{"formula": "tetragonal LiMgPt₂", "sg": "I4/mmm", "xc": "r2SCAN", "shear modulus [GPa]": 52, "Young's modulus [GPa]": 137}
{"formula": "mixed-valence perovskite CsAuBr₃", "xc": "r²SCAN+rVV10", "shear modulus [GPa]": 9, "Young's modulus [GPa]": 23}
{"formula": "monoclinic sulphur trioxide", "sg": "Cc", "xc": "r²SCAN+rVV10", "shear modulus [GPa]": 15, "Young's modulus [GPa]": 35}
{"formula": "monoclinic hafnium titanate", "sg": "P2/c", "xc": "r2SCAN", "shear modulus [GPa]": 67, "Young's modulus [GPa]": 178}
{"formula": "tetragonal KAg₂BaTe₄", "sg": "I4mm", "xc": "r2SCAN", "shear modulus [GPa]": 14, "Young's modulus [GPa]": 37}
{"formula": "alphaII-vanadium oxyphosphate", "xc": "r²SCAN+rVV10", "shear modulus [GPa]": 49, "Young's modulus [GPa]": 111}
{"formula": "monoclinic Mo₅O₁₄Cl₂", "sg": "Cm", "xc": "r²SCAN+rVV10", "shear modulus [GPa]": 32, "Young's modulus [GPa]": 75}
{"formula": "orthorhombic Ba₆Pr₂Ga₄O₁₅", "sg": "Cmc2₁", "case": "ISPIN = 1", "xc": "r2SCAN", "shear modulus [GPa]": 45.7, "Young's modulus [GPa]": 118}
{"formula": "monoclinic HgSb₂Se₄", "sg": "C2/m", "xc": "r²SCAN+rVV10", "shear modulus [GPa]": 11, "Young's modulus [GPa]": 30}
{"formula": "cubic Os₂ZrSi", "sg": "Fm3̄m", "case": "ISPIN = 1", "xc": "r2SCAN", "shear modulus [GPa]": 110, "Young's modulus [GPa]": 288}
{"formula": "Ba(OH)2·H2O", "sg": "Pmc21", "xc": "r²SCAN+rVV10", "shear modulus [GPa]": 18, "Young's modulus [GPa]": 48}
{"formula": "PbSiF6", "sg": "R-3m", "xc": "r2SCAN", "shear modulus [GPa]": 27, "Young's modulus [GPa]": 72}
{"formula": "tetragonal ThNiBeSi₂", "sg": "I4̄m2", "xc": "r2SCAN", "shear modulus [GPa]": 46, "Young's modulus [GPa]": 124}
{"formula": "hexagonal NiTaS₂", "sg": "P6₃mc", "case": "ISPIN = 1", "xc": "r2SCAN", "shear modulus [GPa]": 78.5, "Young's modulus [GPa]": 201}
{"formula": "orthorhombic W₂CrReB₄", "sg": "Pmm2", "xc": "r2SCAN", "shear modulus [GPa]": 200.4, "Young's modulus [GPa]": 499}
{"formula": "ε-titanium monoxide", "xc": "PBE", "shear modulus [GPa]": 132, "Young's modulus [GPa]": 329}